Simulation summary

MgTiPd14 (P4/mmm, No. 123), neutral magnesium-on-palladium antisite defect (MgPd) (site 2 of 5), 32-atom cell, from the pure elements by DFT (r2SCAN) -> ΔEf -1.87 eV
SrCuCo2F8 (Cmmm, No. 65) by DFT-PBEsol -> max. atomic spin moment ms 2.728 Bohr magnetons
ordered Sr0.2Ca0.8S (C2/m, No. 12), neutral interstitial lithium atom (Li_i), 30-atom cell by DFT (r2SCAN) -> largest displacement of a host atom 0.257 Å
ScZrN2 (R-3m, No. 166), (11-20) surface plane, 11.2 Å film by HISS -> computed band gap Eg 0.00 eV
NbWSe2Te2 (P3m1), V substituting for Nb (next to 3 Se and 3 Te), 16.7% V by rev-vdW-DF2 -> DOS near EF (about ±0.4 eV) 0.448 states/eV per atom, DOS spin polarization near EF -2.42 %, max. atomic spin moment ms 1.100 Bohr magnetons
Ba3SrBi4O10 (Pmc21) by DFT-PBEsol -> electron effective mass 0.56 m_0
RhCo5Ni (R3m, No. 160) by DFT-PBEsol -> a-axis lattice constant 2.511 Å, unit-cell parameter c 42.44 Å, calculated density 9.805 g/cc, average nearest-neighbor distance ⟨dNN⟩ 2.446 Å, shortest interatomic distance d_min 2.427 Å
Cu4Al3 (R-3, No. 148), neutral aluminum-on-copper antisite defect (AlCu) (next to 6 Al and 8 Cu), 28-atom cell, Cu-rich by DFT (r2SCAN) -> ΔEf 1.15 eV
Y8GaSe4S3 (R-3m), I substituting for Se (site 2 of 2), 1 in 8 by r²SCAN+SOC (remark: doubtful: it includes the strain energy of another functional's geometry) -> substitution energy 2.38 eV
Fe6GeSi (P4/mmm), neutral Ge vacancy, 32-atom cell by DFT-PBEsol -> DOS near EF (about ±0.4 eV) 0.834 states/eV per atom, DOS spin polarization near EF -38.51 %, total spin moment ms of the cell 52.47 Bohr magnetons, max. atomic spin moment ms 2.324 Bohr magnetons
Ni4ZnO8 (R-3m), neutral Li interstitial, 26-atom cell by HSE12 (remark: not the ground state) -> total spin moment ms of the cell 5 Bohr magnetons, max. atomic spin moment ms 1.742 Bohr magnetons
CaPt7Sb2P2 (I4/mmm, No. 139), neutral antimony vacancy defect (VSb), 24-atom cell, from the pure elements by hybrid DFT (HSE06) (remark: doubtful: it includes the strain energy of another functional's geometry) -> ΔEf 2.42 eV
U2ReAl3 (P63/mmc, No. 194) by mBEEF -> DOS near EF (about ±0.4 eV) 1.295 states/eV per atom, DOS spin polarization near EF 66.52 %, max. atomic spin moment ms 2.322 Bohr magnetons
α′-Ag3In, nickel incorporated on the silver sublattice (NiAg), 1 in 24 by DFT-PBEsol (remark: doubtful) -> DOS near EF (about ±0.4 eV) 0.342 states/eV per atom
CoI3 (C2/m, No. 12), two-dimensional structure, 1 layer by DFT (LDA) -> hole effective mass (harmonic mean over directions) 5.311 m_0
Rh5Ni4 (I4/mmm, No. 139), (001) surface plane, 5.5 Å film by PBEsol+DMFT -> largest long-lived d-shell local moment in the paramagnetic state 0.367 Bohr magnetons, instantaneous d-shell moment (maximum over sites) 1.308 Bohr magnetons, quasiparticle mass renormalisation 1.744